HSE06 gives the (110) surface of RbK2H2F [I4/mmm] (8.4 Å film) a surface energy per unit area of 0.14 J m⁻².
HSEsol predicts that the (11-20) surface of MnCuGa [P-6m2] (6.1 Å film) (remark: doubtful: it includes the strain energy of another functional's geometry) has a surface energy per unit area of 1.38 J m⁻².
HSE06 predicts that the (100) surface of Ga2AlNP2 [I-4m2] (5.5 Å film) has a surface energy per unit area of 0.98 J m⁻².
PET-OMAD-S (machine-learned potential) predicts that a (010)-oriented surface of Sr$_{5}$Ca$_{2}$ [C2/m, #12] (8.7 Å slab) has a surface energy per unit area of 0.35 J m⁻².